Computed values

formula; symmetry; case; method; result
tetragonal TiPt2Cu(100) surface; #139; 5.8 Å film; DFT-r2SCAN; work function 4.84 eV
MnZnFe4O8; F-43m; Cd substituting for Fe, 1 in 8; DFT-r2SCAN; "lattice parameter a 8.549 Å; doped-site bond distance d_avg, averaged over the 6 nearest neighbours 2.257 Å; relative change in volume per atom 1.490 %"